1. aqueous [Ti(C6H13NO3)(OH)2], distorted octahedral, singlet, ligand bound by 2 alcohol O, 1 alcohol OH and 1 amine N, protonated at coordinated alcohol O; ligand, in any protonation state: triethanolamine: B3LYP-D4/C-PCM with no outer waters Ti–O (ligand alcohol) bond distance 1.882 Å, r(Ti–OH), ligand alcohol 2.303 Å, distance from the Ti center to the coordinated amine nitrogen 2.327 Å, shortest Ti–O(hydroxo) bond distance 1.870 Å, longest Ti–O(hydroxide) bond length 1.878 Å